Ag$_5$AuCu$_2$ (I4/mmm) | DFT (PBEsol) | volume 15 Å³/atom